K2Li2PtO4 [C2/m, No. 12] by DSH => calculated smallest direct gap 5.034 eV
Mn2CoGa [F-43m, No. 216] by HSE (remark: doubtful) => lowest optical phonon at the zone centre (negative if imaginary) 146.7 cm⁻¹